Computed values

When Se on the O site (Se_O) (next to 1 Te) in γ-TeO2 (space group P212121) (1 in 16) is calculated with r²SCAN+D3(BJ), the computed largest spacing between adjacent energy levels near the Fermi level is 2.866 eV and the computed ε(lowest unoccupied) − ε(highest occupied) is 2.866 eV. Experiment gives undoped TeO2 (amorphous) an optical gap of 3.79 eV (UV optical absorption).
We ran r²SCAN+rVV10 on Mo on the As site (Mo_As) (6-fold site) in monoclinic As2Te3 (12.5% Mo) and found that its cell length a is 14.48 Å, its length of lattice vector b is 4.037 Å, its lattice constant c is 9.972 Å, its mean dopant–neighbour distance over the 6 closest atoms is 2.809 Å and its ΔV_atom/V_atom is -1.013 %.
When In2BSb3 (space group I-4m2) is calculated with r²SCAN, the E_form is 0.18 eV atom⁻¹.
When a neutral Zn vacancy (site 1 of 2) in HfTiIr2Co2Zn2 (space group P-4m2) (32-atom cell) is calculated with r²SCAN, the avg. 1NN radial relaxation around the defect (+ outward, − inward) is -0.005 Å and the largest displacement magnitude among host-lattice atoms is 0.036 Å.
We ran HSE03 on a (11-20) slab of AlPrH6 (space group R-3m) (9.4 Å film) and found that its ionization energy is 6.12 eV.
We ran HSE on a (001) slab of YS2 (space group P21/c) (15.4 Å film) and found that its ionization energy is 5.65 eV.
We ran r²SCAN on a neutral vacancy on the Al sublattice (V_Al) (site 3 of 3) in Al4Ga3BN8 (space group Cm) (32-atom cell) (remark: doubtful: the cell, or its vacuum, may be too small for this result) and found that its total magnetization of the cell is 1 Bohr magnetons and its maximum atom-resolved spin moment is 0.406 Bohr magnetons.
When La2NSeF (space group C2/m) is calculated with r²SCAN, the computed energy band gap is 2.38 eV.